- a-InGaZnO<sub>4</sub> obtained at a quenching rate of 3 K ps⁻¹, Zn atom (bonded to 5 O at 1.95 to 2.31 Å), defect-free, melt-quenched sample 5: DFT-r2SCAN (remark: such values missed their lab check; a learned potential made the glass) ⁶⁷Zn C_Q -15.4 MHz, EFG tensor asymmetry 0.35